Computed values

compound & symmetry & case & functional & remark & result \\
\hline
the gas-phase reaction MoH2Cp2 + Si(OSiH3)3 → MoHCp2 + SiH(OSiH3)3 & - & second reactant: a molecular model of an E′ centre, which is a threefold Si with an unpaired electron; surface modeled: silica & PW6B95-D3(BJ)//ωB97X-D3(BJ) & not checked against measurements & 298 K reaction enthalpy -127.2 kJ mol⁻¹ \\
Pca2₁ HfO$_{2}$ with 6.25% Ce on the cation sites & - & (111) film at +2% biaxial strain, one quasi-random Hf30Ce2O64 cell, uniform polarization reversal with the polar and spacer layers swapping roles & r2SCAN+rVV10 & another path to the same state is lower & volume per cation site (TS) 35.92 Å^3; calculated E$_{gap}$ (at the transition state) 2.44 eV \\
amorphous phase of InGaZnO$_{4}$ (270 K/ps quench) & - & Ga atom (bonded to 4 O; 2.55 Å from the defect) at interstitial H (charge -1; as H on metal; nearest metals Zn at 1.6 Å, In at 1.8 Å, Ga at 2.5 Å, Zn at 3.0 Å and In at 3.2 Å) & r²SCAN & such values missed their lab check; a learned potential made the glass; usually not the lowest form at this charge & ⁷¹Ga quadrupolar coupling constant C_Q 18.4 MHz; quadrupolar asymmetry 0.42 \\
CO* on Co(0001) & - & 0.85 nm² cell & rev-vdW-DF2 & not checked against measurements; the surface itself rearranges; a forced packing, past saturation & average adsorption energy per adsorbate at a coverage of 16.5 nm⁻² (negative if bound) -1.09 eV \\
Au(111) with its terrace covered by 5.2 Cl per nm² & - & etch step *AuCl + *Cl → AuCl2(g) (the Au is an adatom, and takes Cl from the terrace), 1.16 nm² cell & r2SCAN+rVV10 & - & ZPE correction to E$_{a}$ -0.01 eV \\
product complex of the gas-phase reaction MoH2Cp2 + Si(OSiH3)3 → MoHCp2 + SiH(OSiH3)3 & - & doublet; second reactant: a molecular model of an E′ centre, which is a threefold Si with an unpaired electron; surface modeled: silica & PBE0-D3(BJ)//ωB97X-D3(BJ) & not checked against measurements & enthalpy change from the free reactants at 298 K -147.3 kJ mol⁻¹ \\
wurtzite ZnO & - & $\mathrm{Na_{i}}$ migration, path: the lowest for long-range travel within one plane, charge +1 & GGA-PBEsol & not checked against measurements & activation barrier for hopping 0.79 eV \\
Sc-doped wurtzite GaN with Sc on 41.7% of cation sites & - & (0001) film at -3% biaxial strain, one quasi-random Ga28Sc20N48 cell & r2SCAN+rVV10 & this method missed its lab check & high-frequency dielectric constant perpendicular to the c axis 5.76; ε$_{∞}$,∥ 5.95 \\
rock salt Zn0.67Mg0.33O with uncompensated vacancies on 6.25% of the O sites & - & stress-free, one quasi-random Zn32Mg16O45 cell & r²SCAN & not checked against measurements & cell parameter a 4.236 Å \\
the aqueous equilibrium [MoO3(OH)]⁻ + C6H6O ⇌ [MoO3(C6H5O)]⁻ + H2O & - & ligand, in any protonation state: phenolate & ωB97M-V/C-PCM//B3LYP-D4 with no outer waters & not checked against measurements, and ωB97M-V/SMD's mean absolute error on binding constants is 8.1 log units & log10 equilibrium constant (25 °C) -2.1 \\
native oxide of molybdenum, modeled as amorphous MoO$_{3}$ with 4.1 OH per nm² & - & reaction [C4H9O3P]H* + HfCl4 → [C4H9O3P]HfCl3* + HCl at a full inhibitor layer of butylphosphonic acid (bound by BuPO3H2 + OH* → PC4H10O3* + H2O; 3.4 per nm²), 1.46 nm² cell, gas at 10 Pa & transition-state theory on ωB97M-V//r2SCAN+rVV10 & not checked against measurements; from a constrained structure, not a true saddle; one patch of a glass that a learned potential made; with estimated vibrations & decadic logarithm of the reaction probability per incident molecule at 250 °C 0.0 \\
HfO$_{2}$ (polar orthorhombic Pca2₁) doped with Ca on 3.12% of the cation sublattice and charge-balanced by vacancies on 1.56% of O sites & - & (001) film at +3% biaxial strain, one quasi-random Hf31CaO63 cell, single domain, axis 1 the long one and 3 along the polarization as counted from fluorite & GGA-PBEsol & not checked against measurements & piezoelectric tensor element e33 -2.52 C m⁻²; piezoelectric tensor element e31 -4.25 C m⁻²; piezoelectric tensor element e32 -2.41 C m⁻²; piezoelectric tensor element e15 -0.83 C m⁻²; piezoelectric tensor element e24 0.25 C m⁻² \\
gaseous InH2(AsH3) & - & name: (arsine)dihydridoindium & B2GP-PLYP-D3(BJ)//ωB97X-D3(BJ) & not checked against measurements & IP_vert 6.70 eV; adiabatic ionization energy (AIE) 5.82 eV; electron affinity (vertical) 0.71 eV; adiabatic electron affinity (AEA) 1.27 eV; first VDE of the corresponding monoanion 1.78 eV \\
In-Ga-Zn oxide (amorphous, 1:3:6 metal atomic ratio) & - & O atom (neighbours Zn at 2.01 Å (which has 3 O), In at 2.07 Å (5 O), In at 2.08 Å (5 O); 3.13 Å from the defect) at an O vacancy holding one H (charge -1; as H on metal; the missing O was bonded to 1 Ga and 3 Zn; nearest metals Ga at 1.7 Å, Zn at 2.0 Å, Zn at 2.7 Å, Zn at 3.1 Å and Zn at 3.2 Å) & HSE06 on r2SCAN geometries & such values missed their lab check; a learned potential made the glass; it may ionize in a larger cell; metals trap two of the electrons, and in HSE06 such forms are almost never as stable as charge +1 & ¹⁷O C_Q 5.68 MHz; quadrupolar asymmetry 0.58 \\
gaseous InMe2Br & - & name: bromodimethylindium & ωB97X-D3(BJ) & - & distance from central In to ligand C 2.128 Å; interatomic distance d(In-Br) 2.491 Å; angle subtended at In by Br and C 111 °; angle C-In-C 138 ° \\
In-Ga-Zn oxide (amorphous, 1:2:1 metal atomic ratio) & - & O atom (of a hydroxyl; neighbours Ga at 1.85 Å (which has 4 O), In at 2.11 Å (6 O); H at 1.003 Å; 1.0 Å from the defect) at interstitial H (charge +1; as a hydroxyl; nearest metals Ga at 2.5 Å, Ga at 2.5 Å, In at 2.6 Å, Ga at 2.9 Å and Ga at 3.3 Å) & LAK on r2SCAN geometries & such values missed their lab check; a learned potential made the glass & ¹⁷O C_Q 5.32 MHz; quadrupolar asymmetry 0.80 \\
MgCp2 adsorbed on α-cristobalite SiO2(101) with 2.4 OSiMe3 and 2.4 OH per nm² & - & coverage 0.61 per nm², intact & rev-vdW-DF2//r2SCAN+rVV10 & not checked against measurements; one of several forms of this termination & adsorbate binding energy E$_{b}$ (more negative = stronger binding) -0.41 eV \\
Si(100)-(2×1):F with one F on each dimer atom & - & etch step (*Ge)SiF3 + F(g) → *Ge• + SiF4(g) (F• breaking the last Si-Ge back bond, from the Si side; once the site has reacted with 2 F2; Ge in place of three of the site's Si neighbours), 1.18 nm² cell & RPBE//r2SCAN+rVV10 & r2SCAN+rVV10 missed its lab check on barriers; no saddle was found; semilocal DFT tends to lower or remove radicals' barriers & overall activation energy with desorption included, taken as the largest climb from any state to a later one 0.00 eV \\
loss of one H atom from adsorbed NH$_{3}$ to the Mo(110) surface, leaving NH$_{2}$* and H*, at a bromine precoverage of 6.2 atoms per nm² & - & 1.12 nm² cell & RPBE//rev-vdW-DF2 & any barrier to entering the layer is left out & apparent activation barrier, referenced to the gas-phase reactant 0.60 eV \\
baddeleyite-type HfO$_{2}$ & - & Si-vacancy pair ($\mathrm{Si_{Hf}}$–$\mathrm{V_{Hf}}$), charge -3, spin 1/2, about C1 symmetry, nucleus: Si with 4 O at 1.58 to 1.72 Å and 1 Hf at 2.84 Å, part of the defect, 3.41 Å from the atom with the most spin & DD-PBE0 on HSE06 geometries & - & local spin population from Voronoi analysis 0.000 electrons \\
thermal atomic layer deposition of CoAl from Co(CH$_{2}$CHCH$_{2}$)(CO)$_{3}$ followed by Al(CH$_{3}$)$_{3}$ on the mixed Al/Co-terminated CoAl(110) surface & - & doses: 10 Pa for 2 s then 100 Pa for 10 s, with 5 s purges & a mean-field microkinetic model on RPBE//rev-vdW-DF2 (worse than guessing on published processes) & this model missed its lab check; growth from the precursor alone may be false; the model has no sink for the precursor's carbon, so any that stays limits growth; the cycles deposit an excess of the co-reactant's metal, with solid C favoured; the co-reactant alone keeps depositing its own metal & net GPC (Al, 400 °C) 9.0 atoms/nm²; net GPC (Co, 400 °C) 0.00 atoms/nm² \\
short-circuited Hf(0001)/wurtzite Al$_{0.75}$Sc$_{0.25}$N(0001)/Hf(0001) capacitor & - & 8 cation planes thick, ordered alloy with zigzag chains of the rarer cation, hcp Hf strained to fit the film, single domain & r2SCAN+rVV10 & the same calculation in HSE06 missed its lab check; an interface reacted & electron Schottky barrier height with polarization pointing away from the interface 1.03 eV; electron injection barrier at the electrode to which the polarization points 1.84 eV; E$_{F}$ − E$_{V}$ at the interface that the polarisation points away from 3.13 eV; hole Schottky barrier height with polarization pointing toward the interface 2.33 eV \\
CoCl$_{2}$(10$\bar{1}$4) & - & reaction Co(HCOO)* + Cl* + HCOOH(g) → Co(HCOO)2* + HCl(g) at a top Co atom (originally bonded to 5 Cl), 1.49 nm² cell & ωB97M-V//r2SCAN+rVV10 & not checked against measurements & reaction energy of ligand uptake 0.28 eV \\
ZrAl & Cmcm & interstitial Al & PBEsol + defect scattering theory & not checked against measurements; another form has nearly the same energy & Tr(Δρ$_{0}$)/(3c) (c → 0) 29.1 μΩ cm per at.% \\